| Compound | Case | Theory | Remark | Shortest bond from adsorbate Cl to surface W [Å] | Largest Si-Cl bond length change upon adsorption [Å] |
|---|---|---|---|---|---|
| SiMe3Cl adsorbed on bare WC(0001), ending in W | coverage 1.14 per nm², intact | r²SCAN+rVV10 | at best metastable, as a reacted form is lower in r2SCAN+rVV10 | 2.68 | 0.056 |